Calculated properties

When Ni3Fe2Mn (P4/mmm) is calculated with PET-OMat-S (machine-learned potential), the lowest optical-branch frequency at the BZ center (negative for an imaginary mode) is 109.7 cm^-1.
We ran LDA on Pb3S2Se (I4/mmm) and found that its lowest optical-branch frequency at the BZ center (negative for an imaginary mode) is 24.73 cm^-1.
When WSSe (R3m) (+0.75% biaxial strain parallel to (0001)) is calculated with SevenNet-l3i5+D3(BJ) (machine-learned potential), the lowest optical-branch frequency at the BZ center (negative for an imaginary mode) is 162.8 cm^-1.
We ran PBE on LiAu (P63/mmc) and found that its lowest optical-branch frequency at the BZ center (negative for an imaginary mode) is 76.47 cm^-1.
We ran PET-OMAD-S (machine-learned potential) on MoW2Si6 (C222) (+1% biaxial strain parallel to (001)) and found that its lowest optical-branch frequency at the BZ center (negative for an imaginary mode) is 143.7 cm^-1.
When Na2NbBiO6 (R-3) is calculated with MACE-MPA-0 (machine-learned potential), the lowest optical-branch frequency at the BZ center (negative for an imaginary mode) is -27.80 cm^-1.
When PbCu2GeS4 (I-4) (+2.4% biaxial strain parallel to (001)) is calculated with PBEsol, the lowest optical-branch frequency at the BZ center (negative for an imaginary mode) is 36.93 cm^-1.
When HgMgSe2 (P3m1) is calculated with vdW-DF-cx, the lowest optical-branch frequency at the BZ center (negative for an imaginary mode) is 35.32 cm^-1.
We ran PBE on Ti2CuLaO6 (P4/mmm) and found that its lowest optical-branch frequency at the BZ center (negative for an imaginary mode) is -115.0 cm^-1.
We ran GFN1-xTB (tight binding) on Bi2Te3 (R-3m) and found that its lowest optical-branch frequency at the BZ center (negative for an imaginary mode) is 46.05 cm^-1.
When Y2GaInN4 (Pm) is calculated with MACE-MPA-0 (machine-learned potential), the lowest optical-branch frequency at the BZ center (negative for an imaginary mode) is 76.46 cm^-1.
We ran PBE on HfSiO4 (Cmmm) and found that its lowest optical-branch frequency at the BZ center (negative for an imaginary mode) is 152.0 cm^-1, its mean high-frequency relative permittivity is 4.292 and its n∞ (orientational average) is 2.072. Measurements on HfSiO4 (phase not stated) find an electronic permittivity of 3.8.
When AlYN2 (P-4m2) is calculated with PET-MAD-S 1.6 (machine-learned potential), the lowest optical-branch frequency at the BZ center (negative for an imaginary mode) is 259.6 cm^-1.
We ran PET-OMat-S (machine-learned potential) on WO2Te (P4/mmm) and found that its lowest optical-branch frequency at the BZ center (negative for an imaginary mode) is -71.32 cm^-1.
When Hg2SeS (P-4m2) (-3.6% biaxial strain parallel to (100)) is calculated with SevenNet-l3i5 (machine-learned potential), the lowest optical-branch frequency at the BZ center (negative for an imaginary mode) is 14.10 cm^-1.
When InAl2N3 (Cmc21) is calculated with PBE, the lowest optical-branch frequency at the BZ center (negative for an imaginary mode) is 126.0 cm^-1.
We ran optB88-vdW on RbKAu2 (Fm-3m) (at 3 GPa) and found that its lowest optical-branch frequency at the BZ center (negative for an imaginary mode) is 51.80 cm^-1.
We ran PET-OMat-S (machine-learned potential) on Al2ZnNiBe2 (Pm) and found that its lowest optical-branch frequency at the BZ center (negative for an imaginary mode) is -121.6 cm^-1.
When Al4Te2SeS (P3m1) (-0.8% biaxial strain parallel to (0001)) is calculated with PBE+D3(BJ), the lowest optical-branch frequency at the BZ center (negative for an imaginary mode) is 22.97 cm^-1.
When CdZn2Te3 (Cm) (Cm order with 44% unlike pairs) is calculated with Stillinger-Weber (force field), the lowest optical-branch frequency at the BZ center (negative for an imaginary mode) is 54.22 cm^-1.
When Ru3PbO8 (Cmmm) is calculated with SevenNet-0 (machine-learned potential), the lowest optical-branch frequency at the BZ center (negative for an imaginary mode) is 75.77 cm^-1.
We ran PET-MAD-S 1.6 (machine-learned potential) on D022 Al3V (+3.6% equibiaxial strain in (001), other strain components zero) and found that its lowest optical-branch frequency at the BZ center (negative for an imaginary mode) is 239.3 cm^-1.
When InScO3 (P3m1) is calculated with PBEsol, the lowest optical-branch frequency at the BZ center (negative for an imaginary mode) is 134.3 cm^-1, the mean high-frequency relative permittivity is 5.183, the n∞ (orientational average) is 2.277 and the Δn (ne − no) is -0.099.
When Cu2O (Pn-3m) (+4.5% shear deformation between [001] and [110]) is calculated with rigid-ion Morse (force field), the lowest optical-branch frequency at the BZ center (negative for an imaginary mode) is -39.50 cm^-1.
When Pb2SbTaO6 (Fm-3m) is calculated with SevenNet-l3i5 (machine-learned potential), the lowest optical-branch frequency at the BZ center (negative for an imaginary mode) is -180.9 cm^-1.
When AlScLu2O6 (P4/mmm) is calculated with MACE-MPA-0 (machine-learned potential), the lowest optical-branch frequency at the BZ center (negative for an imaginary mode) is -333.2 cm^-1.
We ran Tersoff (force field) on Ge3Si (P3m1) (under uniaxial strain of -0.5% in the [0001] direction) and found that its lowest optical-branch frequency at the BZ center (negative for an imaginary mode) is 118.8 cm^-1.
We ran PBE on CdSnTe2 (R-3m) and found that its lowest optical-branch frequency at the BZ center (negative for an imaginary mode) is 39.89 cm^-1.
When SnSc2BaO6 (R32) is calculated with MACE-MPA-0+D3(BJ) (machine-learned potential), the lowest optical-branch frequency at the BZ center (negative for an imaginary mode) is -172.8 cm^-1.
When NbTaN2 (P-6) is calculated with SevenNet-0 (machine-learned potential), the lowest optical-branch frequency at the BZ center (negative for an imaginary mode) is 95.42 cm^-1.
When SnK4P2 (R-3m) is calculated with PET-OMat-S (machine-learned potential), the lowest optical-branch frequency at the BZ center (negative for an imaginary mode) is -143.9 cm^-1.
When Ni2CoFe (F-43m) is calculated with EAM (force field), the lowest optical-branch frequency at the BZ center (negative for an imaginary mode) is 214.4 cm^-1.